When Ru in P6$_3$/mmc, no. 194 (under a constant hydrostatic pressure of 8 GPa, in tension along [0001], other stresses relaxed, stress and strain counted from the hydrostatic state) is calculated with r2SCAN meta-GGA (remark: past the first instability in r2SCAN), the frequency of the softest non-translational phonon mode in a small supercell under 10% tensile strain (negative values denote imaginary modes) is -2.75 THz and the frequency of the softest non-translational phonon mode in a small supercell under 15% tensile strain (negative values denote imaginary modes) is -4.54 THz.
We ran HISS on an O vacancy near the interface of Al2O3 on Si(001) (0.2 Å into the amorphous Al2O3 from interface 1, the upper (001) face of Si against Al2O3, total charge +1, reaction: H in the O vacancy → the vacancy + H on a nearby anion) (remark: one path at one site in one model; not checked against measurements) and found that its E$_{FS}$ − E$_{IS}$ is 0.02 eV.
We ran r2SCAN meta-GGA on an O atom (of a hydroxyl; neighbours Ga at 1.90 Å (which has 5 O), Zn at 1.96 Å (4 O); H at 0.981 Å; 0.98 Å from the defect) at interstitial H (charge -1; as a hydroxyl; nearest metals Zn at 2.4 Å, Ga at 2.5 Å, Zn at 3.0 Å, In at 3.2 Å and Ga at 3.3 Å) in amorphous InGaZnO_x (In/Ga/Zn molar ratio 4/2/3) (remark: such values missed their lab check; a learned potential made the glass; it may ionize in a larger cell; metals trap two of the electrons, and in HSE06 such forms are almost never as stable as charge +1; includes a lasting rearrangement of the glass) and found that its NQCC C_Q for ¹⁷O is 7.10 MHz and its quadrupolar asymmetry is 0.72.
When an N atom (bonded to 2 C, and to Si of the surface) of intact adsorbed imidazole on (2×1)-reconstructed Si(100) surface with each dimer atom capped by one Cl (coverage 0.85 per nm²) is calculated with PBEsol ΔSCF on r2SCAN+rVV10 geometries (remark: not checked against measurements; a bond of the surface opens), the core-level N 1s binding-energy shift (relative to N bonded to 2 C in gaseous imidazole) is 1.81 eV.
We ran GGA-PBEsol on palladium on the molybdenum site (Pd$_\text{Mo}$) in C11b MoSi$_2$ (remark: not checked against measurements) and found that its trace of the relaxation volume tensor is 2.3 Å^3, its strain derivative of the formation energy under tensile biaxial strain in the (001) plane is -75 meV/% and its strain derivative of the defect formation energy under uniaxial tension along [100] is -28 meV/%.
We ran scalar-relativistic r2SCAN on an isolated neutral B–P atom pair (lowest electronic state found) and found that its HOMO energy at 0.3 Å is -9.08 eV, its HOMO energy at 0.35 Å is -8.58 eV, its HOMO energy at 0.4 Å is -8.11 eV, its HOMO energy at 0.45 Å is -7.73 eV, its HOMO energy at 0.5 Å is -7.44 eV and its HOMO energy at 0.6 Å is -7.11 eV.
When the aqueous half-reaction [MoOCl(OH)3(H2O)]⁻ + e⁻ ⇌ [MoCl(OH)5]²⁻ is calculated with PBE0-D3(BJ)/SMD//B3LYP-D4 with 12 explicit outer waters (remark: the method's mean absolute error on like measurements is 0.19 V), the standard electrode potential vs SHE is -0.63 V.
When Co(0001) with adsorbed COH is calculated with rev-vdW-DF2, the shortest C-Co distance (adsorbate C, surface Co) is 1.85 angstrom, the C–O bond length in the adsorbate is 1.34 angstrom and the O–H bond length in the adsorbate is 0.98 angstrom.
When a surface Al atom (bonded to 3 O, and to C of the adsorbate; 0.7 Å above the adsorbate-free surface's top heavy atom) beside reacted SiMe3(OMe) (split into C3H9OSi (on Al and O) and CH3 (on Al)) on bare α-Al2O3(0001) (coverage 0.73 per nm²) is calculated with HSE06 ΔSCF on r2SCAN+rVV10 geometries (remark: its lab check passed, but had no case like this; its calibration, in a metal, may not carry over; other products may be lower), the Al 2p3/2 core ionization energy (relative to the vacuum level of the surface with no adsorbate, calibrated using one experimental peak) is 77.91 eV.
When a short-circuited CoAl(001)/Al$_{0.67}$Sc$_{0.33}$N(0001)/CoAl(001) capacitor with a wurtzite film and Co-terminated electrodes (8 cation planes thick, ordered alloy with zigzag chains of the rarer cation, CsCl-type CoAl strained to fit the film, abrupt single-domain model) is calculated with r2SCAN+rVV10 (remark: not checked against measurements), the principal strain ε$_{min}$ of the electrode constrained to the film lattice (negative if compressive) is 0.1 % and the algebraically larger principal strain of the electrode made commensurate with the film (compression negative) is 4.5 %.
When a Si atom (in SiH; bonded to H, and to 3 Ir of the surface) of reacted SiH3 (split into SiH (on Ir) and 2 × H (on Ir)) on pristine iridium (111) substrate (coverage 0.98 per nm²) is calculated with r2SCAN+rVV10 (remark: other products may be lower), the internuclear distance of the silicon-hydrogen bond is 1.48 angstrom, the shortest Si–Ir_surf bond distance is 2.28 angstrom, the maximum Si–Ir bond distance to the substrate is 2.33 angstrom and the height above the topmost non-hydrogen atom of the adsorbate-free surface is 1.7 angstrom.
When R3m InGaZnO$_4$ with 25% of the In atoms replaced by Lu (3.1×10²¹ cm⁻³) (crystal with Ga and Zn in separate layers, periodic array of neutral dopants, at the undoped r2SCAN lattice, no spin-orbit coupling) is calculated with TASK on r2SCAN geometries (remark: the same calculation in HSE06 missed its lab check), the calculated bandgap shift upon doping, measured between the host-like band edges is 0.292 eV.
We ran r2SCAN+rVV10 on the etch step CF3I(g) → CF3 (on 2 Mg and 1 O) + I (on 2 Mg) (CF3I breaking its C-I bond) on pristine MgO(100) (1.41 nm² cell) and found that its HOMO level of the slab before the etch step (E$_{vac}$ = 0) is -5.46 eV, its position of the slab's lowest empty level prior to reaction, with the vacuum level set to zero is -1.39 eV and its change in outward dipole moment per cell from the initial surface to the transition state is -0.57 e Å.
We ran DFT-LDA on Co solute at the Rh Σ5(310)[001] STGB (fcc) (substituting for Rh, 1.09 solute atoms per nm²) and found that its local magnetic moment on the Co solute is 1.42 μ_B.
We ran optB88-vdW//r2SCAN+rVV10 on the reaction O-H* + Hf(NO3)4 → O-Hf(NO3)3* + HNO3 at a full inhibitor layer of bis(dimethylamino)dimethylsilane (bound by SiMe2(NMe2)2 + H* → SiC4H12N* + C2H7N; 2.1 per nm²), less one molecule per cell, on a-SiO$_2$ slab with 4.1 surface OH per nm² (1.45 nm² cell) (remark: not checked against measurements; one patch of a glass that a learned potential made; the reference layer relaxed to a lower form; the slab has a lower form) and found that its transition-state level, with the zero of energy at the separated reactants is -0.76 eV, its transition-state energy relative to the adsorbed state is 0.34 eV, its ΔE‡ shift of the TS level by the inhibitor (inhibited − uninhibited, best site on each) is -0.25 eV, its adsorbed-product state energy with respect to the isolated reactants is -0.77 eV and its reaction energy including product desorption, relative to the separated reactants is -0.21 eV.
We ran r2SCAN-D4//ωB97X-D3(BJ) on the gas-phase dissociative ionization e⁻ + InMe2(NiPr2) → InMe(NiPr2)⁺ + CH3 + 2 e⁻ (remark: not checked against measurements) and found that its thermochemical onset at 0 K is 7.96 eV.